1. Zr4Tl2C2N (P-3m1): r²SCAN atomic volume 17 Å^3/atom
2. orthorhombic CoSbS$_3$ (Pnma, No. 62): r²SCAN atomic volume 19 Å^3/atom